Simulation summary

We ran GGA-PBE on hcp copper [P63/mmc] (at 9 GPa) (remark: without LO-TO splitting) and found that its highest phonon wavenumber at q = 0 (without LO–TO splitting) is 281 1/cm.
We ran EAM (force field) on orthorhombic CoFe2Ni2Pt3 [Pmm2] (remark: without LO-TO splitting) and found that its highest phonon wavenumber at q = 0 (without LO–TO splitting) is 263 1/cm.
We ran r²SCAN on monoclinic In2N4ScY [Cm] and found that its conduction-band effective mass is 0.18 m₀.
When Zr2Ti3N5 [I4/mmm] (+0.75% biaxial strain in the (001) plane) is calculated with GGA-PBEsol, the volume is 10.6 A^3/atom.